Computed values

PbCaBa2Ge4O12 [I4/mmm, tetragonal] was studied in PBE (remark: doubtful: it includes the strain energy of another functional's geometry), where its ΔE_mix vs. P4/mmm BaCaGe2O6 and P4/mmm BaPbGe2O6 equals 3.181 meV/atom. B2 InY was studied in r2SCAN, where its Voigt-Reuss-Hill Poisson ratio ν_VRH equals 0.332. the (1 0 0) PbBr2 surface [P4_2/mnm, tetragonal] (film thickness 7.0 Å) was studied in PET-OMAD-S (machine-learned potential), where its γ_surf equals 0.13 J/m2. Mg2Si2AsP3 [C2, monoclinic] was studied in PBEsol, where its average electron effective mass equals 0.34 m_0. Within PBE, the (0 1 0) Cu3In2YO6 surface [C2/m, monoclinic] (film thickness 15.2 Å) is found to have an ionization potential (IP) of 4.53 eV. the (11-20) wurtzite MgO surface (film thickness 5.0 Å) was studied in vdW-DF-C09, where its ionization potential (IP) equals 5.14 eV. In experiments on MgO (Fm-3m), the ionisation energy is 9.1 eV (UPS). Within r2SCAN, S replacing As in Cu4SrAs2 [R-3m, rhombohedral] (with 7.14% sulfur) is found to have a density of states within about 0.4 eV of the Fermi energy of 0.201 states/eV per atom. the (1 0 0) WTaGe2Si2 surface [C2/m, monoclinic] (film thickness 12.3 Å) was studied in r2SCAN, where its vacuum work function equals 4.37 eV.